Within harmonic transition-state theory on rev-vdW-DF2, the reaction Ru(EtCp)2* + H* → Ru(EtCp)* + EtCpH* on Ru(10-15) precovered with 11.8 H per nm² (1.69 nm² cell, EtCpH: 1-ethylcyclopentadiene) (remark: this method missed its lab check on clean surfaces' barriers; an adsorbate's ring lies on the surface, and has nearly left its metal; an adsorbed state may be short-lived; the barrier may be too low, as DFT didn't follow the whole path; DFT didn't follow the whole path; may be too fast, as any rise to the separated fragments isn't counted) is found to have a log10 of the forward rate constant in s⁻¹ (200 °C, per site at unit coverages) of 2.1, a log10 of the forward rate constant in s⁻¹ (300 °C, per site at unit coverages) of 4.1 and a log10 of the forward rate constant in s⁻¹ (400 °C, per site at unit coverages) of 5.5.